1. ZrNI on MoSi2N4: r2SCAN+rVV10 with HSE06 band edges (remark: this method failed a lab check: barrier for holes) VBM of MoSi₂N₄ relative to ZrNI -0.627 eV
2. WGe2 on diamond(001): r2SCAN meta-GGA interface energy per unit area 4.49 J/m2
3. MgPd on AlN(0001): r2SCAN meta-GGA interface energy per unit area 1.96 J/m2
4. Cmcm Sr2Ta2O7(010) on P4mm BaTiO3(110): r2SCAN+rVV10 work of separation 1.07 J/m2, shortest film–substrate distance 2.37 Å, interfacial dipole energy -0.43 eV
5. Pnma MoO3(100) on Fm-3m K2O(111): r2SCAN+rVV10 with HSE06 band edges VBM of MoO₃ relative to K₂O -2.34 eV, CBM of MoO₃ relative to K₂O -2.35 eV
6. Zr₃Au on zinc oxide (0001): r2SCAN with HSE06 band edges (remark: this method failed its lab check) Ec − EF at the interface -0.68 eV, EF − Ev at the interface 3.18 eV
7. Fm-3m CrN(100) on F-43m InP(100): r2SCAN+rVV10 work of separation 1.18 J/m2, shortest film–substrate distance 2.23 Å, interfacial dipole energy -0.24 eV
8. Ti₂Ga₃ on diamond(111): r2SCAN meta-GGA interface energy per unit area 2.86 J/m2